formula, space group, case, method, calculated band gap [eV], experiment
C10H8I2N2Pt, C2/c, at 0.5 GPa, LDA, 1.50, -
21H-SiC, P3m1, (0001)-plane biaxial strain: -1%, HSE06, 2.44, unstrained SiC (3C): band gap = 2.3 eV (indirect; same value listed for 0 K and room temperature)
SnMn₄Se₈, R3̄m, "AFM, alternating (101̄0) planes", HSE06, 0.00, -
C₈H₂₆Al₂N₄, P1̄, -, GLLB-SC, 6.69, -
NbBiO₄, Cmc2₁, "+2% [100] uniaxial strain, lateral dimensions fixed", PBEsol, 2.26, unstrained NbBiO4 (phase not stated): band gap = 2.6 eV
Mn4Rh4Ir3RuSi4, P-43m, -, HISS, 0.00, -
Rb₃K₃H₄Br₂, C2, -, r²SCAN+D4+SOC, 3.98, -
AlSc₂BN₄, Pm, lattice fixed to that of Ga₂AlBN₄, HSE06, 3.19, -